## PdV7 (I4/mmm), Ni incorporated on the Pd sublattice (Ni_Pd), 1 in every 4 substituted
DFT (r2SCAN) results
substitution energy: 0.3 eV

## CsBC4N4 (C2/c), Ge incorporated on the B sublattice (Ge_B), 1 in every 4 substituted
DD-r2SCANH results
calculated largest Eg near the Fermi energy: 5.717 eV
calculated highest occupied to lowest unoccupied eigenvalue gap: 3.601 eV
total magnetization of the cell: 1 Bohr magnetons
maximum atom-resolved spin moment: 0.210 Bohr magnetons

## OsSr2H6 (Fm-3m), Mg incorporated on the Sr sublattice (Mg_Sr), 1 in every 8 substituted
DFT (r2SCAN) results
calculated largest Eg near the Fermi energy: 2.846 eV
calculated highest occupied to lowest unoccupied eigenvalue gap: 2.846 eV

## SnC2N4 (Pn-3m)
hybrid DFT (HSE06) results
atomic volume: 27 Å3/atom